Crystal & Space group & Functional & Calculated minimum direct band gap [eV] & Calculated band gap including spin-orbit coupling [eV] & Volumetric mass density [g/cm3] & Signed distance to the hull of all other phases (positive above) [meV/atom] \\
\hline
CaMgAl$_{2}$Sn$_{2}$N$_{6}$ & #8 & HSE06 & 2.63 & 2.34 & 4.58 & 32 \\